Computed values

Compound  Space group  Theory  Result
IrZn3  I4/mmm, tetragonal  HSEsol  calculated VBM–CBM gap 0.0 eV
SnTa5  Cmmm, orthorhombic  r2SCAN+SOC  V/N 18 Å3/atom